Formula  Case  Theory  Remark  Result
t-phase ZrO$_2$ (P42/nmc) with 12.5% Fe (cation-site basis) and 3.12% compensating O vacancies (O-site basis)  stress-free, one quasi-random Zr28Fe4O62 cell  DFT-r2SCAN  not checked against measurements; the tetragonal cell is distorted, and is tetragonal only on average  mean optical permittivity 5.19
anion dissociation (GeF(OH)$_2$⁻ → Ge(OH)$_2$ + F⁻, gas phase)  -  ωB97M-V//ωB97X-D3(BJ)  not checked against measurements  dissociation energy at 0 K 2.64 eV
cleavage of the Ge–Cl bond in Ge(OH)$_3$-Cl by aqueous HF  3 further explicit waters, etchant at 1 mol/L, associative path  ωB97M-V/SMD//B3LYP-D4  this method missed its lab check  Gibbs energy of the reactant complex relative to the separated reactants (25 °C) 18.7 kJ/mol; Gibbs energy of the first transition state relative to the separated reactants (Ge-F forms and H transfer, 25 °C) 32.8 kJ/mol; Gibbs energy of the first intermediate relative to the separated reactants (adduct, 25 °C) 9.1 kJ/mol; Gibbs energy of the second transition state relative to the separated reactants (H transfer, 25 °C) 12.3 kJ/mol; Gibbs energy of the second intermediate relative to the separated reactants (adduct, 25 °C) 5.3 kJ/mol; Gibbs energy of the product complex relative to the separated reactants (25 °C) 17.8 kJ/mol
SiH2(NMe2)2 adsorbed on hydroxylated monoclinic HfO2(-111), with 2.3 terminal OH and 2.3 bridging OH per nm²  coverage 0.76 per nm², intact  r²SCAN+rVV10  a bond of the surface opens  deformation energy of the surface 1.29 eV; deformation energy of the adsorbate 1.69 eV; interaction energy of the deformed adsorbate and surface -4.50 eV; nonlocal dispersion term of the adsorption energy -0.70 eV